Relaxed structures from a DFT study of interstitial Zr at the 30° Shockley partial in Si (Fd-3m)

They can include metastable forms and reference structures, such as a clean host or a free molecule. Learned potentials proposed many of the starting structures, and made any amorphous part.

The defect in the perfect supercell (Si576Zr, charge +1, net moment 3 μB), relaxed in r2SCAN:
577
Lattice="20.0042 -18.8602 0 20.0042 18.8602 0 0 0 15.3993" pbc="T T T"
Si 20.004 -16.5 0
Si 22.226 -15.717 0.001
Si 15.558 -13.357 0
Si 22.223 -13.36 0
Si 17.781 -12.573 0
Si 24.446 -12.576 0.002
Si 11.114 -10.215 0
Si 17.779 -10.216 0
Si 24.43 -10.218 0.006
Si 13.336 -9.43 0
Si 20 -9.43 0
Si 26.646 -9.42 0.027
Si 13.336 -7.073 0
Si 20.001 -7.074 0
Si 26.655 -7.064 0.005
Si 8.892 -6.287 0
Si 15.558 -6.288 0
Si 22.222 -6.285 0.001
Si 28.873 -6.271 0.024
Si 8.891 -3.93 0
Si 15.559 -3.931 0
Si 22.224 -3.928 0
Si 28.881 -3.915 0.005
Si 35.575 -3.915 0.007
Si 4.447 -3.144 0
Si 11.114 -3.146 0
Si 17.781 -3.146 0
Si 24.445 -3.14 0.001
Si 31.099 -3.12 0.027
Si 4.444 -0.788 0
Si 11.114 -0.789 0
Si 17.783 -0.79 0
Si 24.448 -0.783 0
Si 31.113 -0.765 0.006
Si 37.79 -0.778 0.001
Si 0.004 0.004 0
Si 6.667 -0.005 0
Si 13.337 -0.006 0
Si 20.004 -0.002 0
Si 26.669 0.004 0
Si 33.341 0.006 0.002
Si 6.663 2.351 0.001
Si 13.338 2.35 0
Si 20.006 2.355 0
Si 26.672 2.361 0
Si 33.34 2.363 0
Si 8.886 3.13 0.001
Si 15.563 3.129 0.002
Si 22.228 3.143 0
Si 28.893 3.148 0
Si 35.563 3.147 0
Si 8.883 5.485 0.007
Si 15.571 5.484 0.001
Si 22.23 5.5 0
Si 28.895 5.505 0
Si 11.111 6.251 0.003
Si 17.789 6.282 -0.001
Si 24.452 6.288 0
Si 31.118 6.289 0
Si 17.801 8.639 0.001
Si 24.454 8.645 0
Si 20.019 9.432 0.002
Si 26.675 9.432 0
Si 20.011 11.789 0.001
Si 26.674 11.789 0
Si 15.592 12.59 0.002
Si 22.232 12.575 0
Si 22.229 14.932 0
Si 17.793 15.727 0.001
Si 11.077 8.591 0.061
Si 13.415 9.376 0.135
Si 13.375 11.841 0.061
Si 18.892 -15.716 1.925
Si 18.89 -13.359 1.925
Si 25.557 -13.362 1.927
Si 14.447 -12.571 1.925
Si 21.112 -12.574 1.926
Si 14.446 -10.215 1.925
Si 21.106 -10.218 1.927
Si 27.77 -10.221 1.936
Si 10.003 -9.429 1.924
Si 16.668 -9.43 1.924
Si 23.325 -9.429 1.931
Si 29.987 -9.423 1.949
Si 10.003 -7.072 1.924
Si 16.669 -7.074 1.924
Si 23.328 -7.072 1.927
Si 30 -7.068 1.931
Si 12.225 -6.288 1.925
Si 18.89 -6.288 1.925
Si 25.548 -6.282 1.932
Si 32.215 -6.27 1.949
Si 5.558 -3.929 1.925
Si 12.225 -3.931 1.925
Si 18.892 -3.932 1.924
Si 25.555 -3.925 1.927
Si 32.229 -3.914 1.936
Si 7.781 -3.145 1.925
Si 14.448 -3.147 1.925
Si 21.113 -3.143 1.925
Si 27.775 -3.133 1.932
Si 34.454 -3.137 1.928
Si 1.113 -0.784 1.925
Si 7.779 -0.789 1.925
Si 14.449 -0.79 1.925
Si 21.115 -0.786 1.925
Si 27.779 -0.777 1.927
Si 34.453 -0.78 1.927
Si 3.336 0 1.925
Si 10.002 -0.006 1.925
Si 16.672 -0.007 1.926
Si 23.337 0.001 1.925
Si 30 0.013 1.931
Si 36.676 0.004 1.926
Si 16.675 2.349 1.927
Si 3.332 2.357 1.925
Si 10.001 2.35 1.927
Si 23.339 2.358 1.924
Si 30.004 2.368 1.927
Si 36.673 2.361 1.925
Si 5.555 3.141 1.926
Si 12.226 3.128 1.928
Si 18.895 3.14 1.925
Si 25.561 3.146 1.925
Si 32.228 3.147 1.925
Si 12.223 5.484 1.933
Si 18.898 5.497 1.925
Si 25.562 5.503 1.924
Si 32.229 5.504 1.925
Si 14.452 6.247 1.929
Si 7.775 6.282 1.928
Si 21.12 6.286 1.925
Si 27.784 6.29 1.925
Si 21.125 8.643 1.927
Si 27.786 8.646 1.924
Si 16.709 9.44 1.929
Si 23.346 9.432 1.926
Si 16.685 11.796 1.933
Si 23.342 11.789 1.925
Si 18.907 12.578 1.928
Si 25.564 12.574 1.925
Si 18.899 14.935 1.927
Si 21.121 15.719 1.925
Si 14.509 8.6 2.02
Si 20.003 -16.502 3.85
Si 22.225 -15.718 3.85
Si 15.557 -13.357 3.85
Si 22.223 -13.361 3.85
Si 17.779 -12.573 3.85
Si 11.114 -10.214 3.849
Si 13.335 -9.43 3.849
Si 13.335 -7.073 3.849
Si 8.893 -6.287 3.85
Si 15.558 -6.288 3.849
Si 8.892 -3.93 3.85
Si 15.559 -3.932 3.849
Si 4.449 -3.143 3.85
Si 11.114 -3.146 3.85
Si 17.781 -3.148 3.85
Si 4.446 -0.786 3.85
Si 17.784 -0.792 3.849
Si 24.447 -0.783 3.85
Si 0.001 0.001 3.85
Si 6.669 -0.002 3.85
Si 20.004 -0.002 3.849
Si 20.007 2.355 3.849
Si 33.34 2.362 3.85
Si 22.229 3.143 3.849
Si 35.562 3.146 3.85
Si 22.23 5.5 3.849
Si 17.787 6.283 3.849
Si 24.452 6.288 3.849
Si 31.117 6.289 3.85
Si 24.456 8.645 3.849
Si 26.677 9.432 3.849
Si 26.675 11.789 3.849
Si 17.785 15.721 3.85
Si 24.445 -12.575 3.851
Si 17.776 -10.216 3.85
Si 24.439 -10.218 3.852
Si 19.997 -9.431 3.851
Si 26.659 -9.428 3.855
Si 19.999 -7.074 3.851
Si 26.666 -7.071 3.851
Si 22.22 -6.286 3.852
Si 28.887 -6.281 3.853
Si 22.223 -3.928 3.85
Si 28.891 -3.924 3.851
Si 35.567 -3.923 3.852
Si 24.444 -3.14 3.851
Si 31.111 -3.131 3.856
Si 11.114 -0.79 3.85
Si 31.115 -0.775 3.852
Si 37.787 -0.783 3.85
Si 13.338 -0.008 3.851
Si 26.668 0.006 3.852
Si 33.339 0.005 3.851
Si 13.339 2.348 3.853
Si 6.667 2.355 3.85
Si 26.671 2.363 3.85
Si 8.89 3.139 3.85
Si 15.563 3.129 3.853
Si 28.892 3.15 3.851
Si 8.887 5.496 3.852
Si 15.568 5.485 3.859
Si 28.894 5.506 3.85
Si 11.109 6.281 3.851
Si 11.107 8.638 3.857
Si 17.8 8.641 3.858
Si 13.322 9.441 3.871
Si 20.019 9.432 3.853
Si 13.34 11.797 3.857
Si 20.014 11.789 3.852
Si 15.563 12.58 3.851
Si 22.235 12.576 3.851
Si 22.231 14.933 3.85
Si 18.892 -15.716 5.774
Si 18.89 -13.359 5.774
Si 25.557 -13.362 5.774
Si 14.446 -12.572 5.775
Si 21.112 -12.574 5.774
Si 14.445 -10.215 5.775
Si 21.107 -10.217 5.775
Si 27.776 -10.218 5.774
Si 10.004 -9.429 5.775
Si 16.666 -9.43 5.775
Si 23.328 -9.429 5.774
Si 29.997 -9.428 5.774
Si 10.003 -7.072 5.775
Si 16.667 -7.074 5.775
Si 23.332 -7.072 5.774
Si 30.003 -7.07 5.774
Si 12.225 -6.288 5.775
Si 18.888 -6.288 5.775
Si 25.554 -6.284 5.774
Si 32.224 -6.278 5.774
Si 5.559 -3.929 5.774
Si 12.225 -3.931 5.775
Si 18.891 -3.932 5.775
Si 25.557 -3.927 5.774
Si 32.228 -3.921 5.774
Si 7.782 -3.144 5.775
Si 14.448 -3.149 5.775
Si 21.112 -3.143 5.774
Si 27.778 -3.138 5.774
Si 34.451 -3.138 5.774
Si 1.112 -0.785 5.774
Si 7.78 -0.787 5.774
Si 14.45 -0.793 5.774
Si 21.115 -0.786 5.774
Si 27.781 -0.781 5.774
Si 34.452 -0.781 5.774
Si 3.335 0 5.774
Si 10.003 -0.004 5.774
Si 16.673 -0.01 5.775
Si 23.336 0.002 5.774
Si 30.002 0.01 5.774
Si 36.675 0.003 5.774
Si 16.677 2.346 5.774
Si 3.333 2.357 5.774
Si 10.002 2.353 5.774
Si 23.339 2.359 5.774
Si 30.004 2.366 5.775
Si 36.673 2.36 5.774
Si 5.555 3.141 5.774
Si 12.225 3.137 5.774
Si 18.896 3.14 5.774
Si 25.56 3.148 5.775
Si 32.228 3.147 5.775
Si 12.224 5.494 5.774
Si 18.899 5.497 5.774
Si 25.562 5.504 5.775
Si 32.228 5.504 5.775
Si 7.775 6.285 5.774
Si 14.446 6.281 5.774
Si 21.121 6.286 5.774
Si 27.784 6.291 5.775
Si 14.455 8.64 5.774
Si 21.129 8.643 5.774
Si 27.786 8.647 5.775
Si 16.676 9.435 5.774
Si 23.349 9.432 5.775
Si 16.676 11.792 5.774
Si 23.346 11.789 5.774
Si 18.899 12.577 5.774
Si 25.567 12.575 5.775
Si 18.897 14.934 5.774
Si 21.119 15.719 5.774
Si 20.003 -16.502 7.699
Si 22.225 -15.718 7.699
Si 15.557 -13.357 7.699
Si 22.223 -13.361 7.699
Si 17.779 -12.573 7.699
Si 24.445 -12.575 7.698
Si 11.114 -10.214 7.7
Si 17.776 -10.216 7.699
Si 24.439 -10.218 7.697
Si 13.335 -9.429 7.7
Si 19.997 -9.431 7.698
Si 26.659 -9.428 7.693
Si 13.335 -7.073 7.7
Si 19.999 -7.074 7.699
Si 26.666 -7.071 7.698
Si 8.893 -6.287 7.7
Si 15.558 -6.288 7.7
Si 22.219 -6.286 7.697
Si 28.887 -6.281 7.695
Si 8.892 -3.93 7.699
Si 15.559 -3.932 7.7
Si 22.223 -3.929 7.699
Si 28.891 -3.923 7.697
Si 35.567 -3.923 7.696
Si 4.449 -3.143 7.699
Si 11.114 -3.146 7.699
Si 17.781 -3.148 7.7
Si 24.444 -3.14 7.698
Si 31.111 -3.131 7.693
Si 4.446 -0.786 7.699
Si 11.114 -0.79 7.699
Si 17.784 -0.792 7.7
Si 24.447 -0.783 7.699
Si 31.115 -0.775 7.697
Si 37.787 -0.783 7.699
Si 0.001 0.001 7.699
Si 6.669 -0.002 7.699
Si 13.338 -0.008 7.698
Si 20.004 -0.002 7.7
Si 26.668 0.006 7.697
Si 33.339 0.005 7.698
Si 13.339 2.348 7.696
Si 6.667 2.355 7.699
Si 20.007 2.355 7.699
Si 26.671 2.363 7.699
Si 33.34 2.362 7.699
Si 8.89 3.139 7.699
Si 15.563 3.129 7.696
Si 22.228 3.143 7.7
Si 35.562 3.146 7.699
Si 28.892 3.151 7.698
Si 8.887 5.496 7.697
Si 15.568 5.485 7.69
Si 22.23 5.5 7.7
Si 28.894 5.507 7.699
Si 11.109 6.281 7.697
Si 17.787 6.283 7.699
Si 24.452 6.289 7.7
Si 31.117 6.289 7.7
Si 11.106 8.638 7.691
Si 17.8 8.641 7.689
Si 24.456 8.645 7.7
Si 13.322 9.441 7.676
Si 20.019 9.432 7.696
Si 26.677 9.432 7.7
Si 13.34 11.797 7.69
Si 20.014 11.789 7.696
Si 26.675 11.789 7.7
Si 15.563 12.58 7.697
Si 22.235 12.576 7.698
Si 22.231 14.933 7.699
Si 17.785 15.721 7.699
Si 14.51 8.601 9.528
Si 18.892 -15.716 9.624
Si 18.89 -13.359 9.624
Si 25.556 -13.362 9.622
Si 14.447 -12.571 9.624
Si 21.112 -12.574 9.623
Si 14.446 -10.215 9.625
Si 21.106 -10.218 9.622
Si 27.771 -10.221 9.612
Si 10.003 -9.429 9.625
Si 16.668 -9.43 9.625
Si 23.325 -9.429 9.618
Si 29.987 -9.423 9.599
Si 10.003 -7.072 9.625
Si 16.668 -7.074 9.625
Si 23.328 -7.072 9.622
Si 30 -7.068 9.617
Si 12.225 -6.287 9.625
Si 18.89 -6.288 9.625
Si 25.548 -6.282 9.617
Si 32.215 -6.27 9.599
Si 5.558 -3.929 9.624
Si 12.225 -3.931 9.624
Si 18.892 -3.932 9.625
Si 25.555 -3.925 9.622
Si 32.229 -3.914 9.612
Si 7.781 -3.145 9.624
Si 14.448 -3.147 9.624
Si 21.113 -3.143 9.624
Si 27.775 -3.133 9.617
Si 34.454 -3.137 9.62
Si 1.113 -0.784 9.623
Si 7.779 -0.789 9.624
Si 14.449 -0.79 9.624
Si 21.115 -0.786 9.624
Si 27.779 -0.777 9.622
Si 34.453 -0.78 9.622
Si 3.335 0 9.624
Si 10.002 -0.006 9.624
Si 16.672 -0.007 9.623
Si 23.337 0.001 9.624
Si 30 0.013 9.618
Si 36.676 0.004 9.623
Si 16.675 2.349 9.622
Si 3.332 2.357 9.624
Si 10.001 2.35 9.622
Si 23.339 2.358 9.624
Si 30.004 2.368 9.623
Si 36.673 2.361 9.624
Si 5.555 3.14 9.623
Si 12.226 3.128 9.621
Si 18.895 3.14 9.624
Si 25.561 3.146 9.624
Si 32.228 3.148 9.624
Si 12.223 5.484 9.615
Si 18.898 5.497 9.623
Si 25.562 5.503 9.625
Si 32.228 5.504 9.624
Si 14.452 6.248 9.619
Si 7.775 6.282 9.62
Si 21.12 6.286 9.624
Si 27.784 6.29 9.625
Si 21.125 8.643 9.622
Si 27.786 8.647 9.625
Si 16.709 9.44 9.619
Si 23.346 9.432 9.623
Si 16.686 11.796 9.615
Si 23.342 11.789 9.624
Si 18.907 12.578 9.621
Si 25.564 12.574 9.624
Si 18.899 14.935 9.622
Si 21.121 15.719 9.623
Si 13.415 9.374 11.414
Si 20.004 -16.5 11.549
Si 22.226 -15.717 11.549
Si 15.558 -13.357 11.549
Si 22.223 -13.36 11.549
Si 17.78 -12.573 11.549
Si 24.446 -12.576 11.546
Si 11.114 -10.214 11.55
Si 17.779 -10.216 11.549
Si 24.43 -10.218 11.543
Si 13.336 -9.43 11.55
Si 20 -9.43 11.549
Si 26.646 -9.42 11.521
Si 13.336 -7.073 11.549
Si 20 -7.074 11.549
Si 26.655 -7.064 11.543
Si 8.892 -6.287 11.549
Si 15.558 -6.288 11.549
Si 22.222 -6.286 11.549
Si 28.873 -6.271 11.524
Si 8.891 -3.93 11.549
Si 15.559 -3.931 11.549
Si 22.224 -3.928 11.549
Si 28.881 -3.915 11.543
Si 35.575 -3.915 11.542
Si 4.447 -3.144 11.549
Si 11.114 -3.146 11.549
Si 17.781 -3.146 11.549
Si 24.445 -3.14 11.548
Si 31.1 -3.121 11.522
Si 4.444 -0.788 11.549
Si 11.114 -0.789 11.549
Si 17.783 -0.79 11.549
Si 24.448 -0.783 11.549
Si 31.113 -0.765 11.543
Si 37.79 -0.778 11.548
Si 0.004 0.004 11.549
Si 6.667 -0.006 11.549
Si 13.337 -0.006 11.549
Si 20.004 -0.002 11.549
Si 26.669 0.005 11.548
Si 33.341 0.006 11.546
Si 6.663 2.35 11.548
Si 13.338 2.351 11.548
Si 20.006 2.355 11.549
Si 26.672 2.362 11.549
Si 33.34 2.363 11.549
Si 8.886 3.129 11.548
Si 15.563 3.129 11.547
Si 22.228 3.143 11.549
Si 28.893 3.148 11.549
Si 35.563 3.147 11.549
Si 8.882 5.485 11.542
Si 15.571 5.484 11.547
Si 22.23 5.501 11.549
Si 28.895 5.505 11.55
Si 11.11 6.25 11.545
Si 17.788 6.282 11.549
Si 24.452 6.289 11.549
Si 31.118 6.289 11.549
Si 11.077 8.59 11.486
Si 17.801 8.639 11.547
Si 24.454 8.645 11.549
Si 20.019 9.431 11.547
Si 26.675 9.432 11.549
Si 13.374 11.841 11.487
Si 20.011 11.789 11.548
Si 26.674 11.789 11.549
Si 15.592 12.589 11.545
Si 22.232 12.575 11.549
Si 22.229 14.932 11.549
Si 17.793 15.726 11.548
Si 18.895 -15.713 13.474
Si 18.892 -13.357 13.474
Si 25.546 -13.373 13.474
Si 14.447 -12.572 13.474
Si 21.115 -12.573 13.474
Si 27.665 -10.258 13.474
Si 14.446 -10.215 13.474
Si 21.111 -10.216 13.474
Si 29.848 -9.486 13.474
Si 10.003 -9.429 13.474
Si 16.668 -9.43 13.474
Si 23.332 -9.427 13.474
Si 10.003 -7.072 13.474
Si 16.668 -7.074 13.474
Si 23.332 -7.071 13.474
Si 29.932 -7.019 13.473
Si 12.225 -6.287 13.474
Si 18.89 -6.288 13.474
Si 25.553 -6.281 13.474
Si 32.229 -6.118 13.473
Si 5.558 -3.929 13.474
Si 12.225 -3.931 13.474
Si 18.892 -3.931 13.474
Si 25.555 -3.924 13.474
Si 32.228 -3.802 13.474
Si 7.78 -3.145 13.474
Si 14.448 -3.147 13.474
Si 21.113 -3.143 13.474
Si 27.776 -3.137 13.474
Si 34.484 -3.122 13.474
Si 1.111 -0.786 13.474
Si 7.779 -0.788 13.474
Si 14.448 -0.79 13.474
Si 21.115 -0.786 13.474
Si 27.78 -0.78 13.474
Si 34.459 -0.766 13.474
Si 3.333 -0.003 13.474
Si 10.002 -0.005 13.474
Si 16.671 -0.006 13.474
Si 23.337 0.001 13.474
Si 30.002 0.006 13.474
Si 36.683 0.011 13.474
Si 16.674 2.35 13.474
Si 3.328 2.353 13.474
Si 10 2.351 13.474
Si 23.339 2.359 13.474
Si 30.005 2.364 13.474
Si 36.676 2.366 13.474
Si 5.551 3.132 13.474
Si 12.225 3.132 13.474
Si 18.895 3.139 13.474
Si 25.56 3.146 13.474
Si 32.228 3.146 13.474
Si 12.225 5.487 13.474
Si 18.899 5.496 13.474
Si 25.562 5.503 13.474
Si 32.229 5.503 13.474
Si 7.771 6.249 13.474
Si 14.453 6.251 13.474
Si 21.12 6.286 13.474
Si 27.784 6.29 13.474
Si 14.521 8.592 13.474
Si 21.125 8.644 13.474
Si 27.785 8.647 13.474
Si 16.705 9.437 13.474
Si 23.345 9.432 13.474
Zr 12.224 10.217 13.473
Si 16.683 11.792 13.473
Si 23.342 11.789 13.474
Si 18.903 12.577 13.474
Si 25.564 12.575 13.474
Si 18.897 14.934 13.474
Si 21.119 15.718 13.474
